Computed values

We ran RPBE on diffusion of Cu in the plane of the coincidence interface of Rh(111) with Si-terminated 3C-SiC(111) (4:3 supercell match, relative rotation 30°, with the strain (0.7% and 0.7%) applied to SiC) (remark: the same calculation in r2SCAN missed its lab check; an idealized interface; may depend on the cell's width) and found that its migration barrier of the Cu interstitial or interstitialcy (along [-101]) is 0.51 eV and its migration barrier of the Cu interstitial or interstitialcy (along [1-21]) is 0.51 eV. When grain-boundary diffusion of Cu along the Σ11 (332)[1-10] symmetric tilt boundary of fcc Al is calculated with r2SCAN meta-GGA (remark: this method missed its lab check; may depend on the cell's width), the migration barrier of the Cu interstitial or interstitialcy (along [11-3]) is 1.55 eV. When Cu diffusion along the Σ3 (112)[1-10] symmetric tilt grain boundary in fcc Ir is calculated with RPBE (remark: the same calculation in r2SCAN missed its lab check; may depend on the cell's width), the migration barrier of the Cu interstitial or interstitialcy (along [11-1]) is 2.13 eV.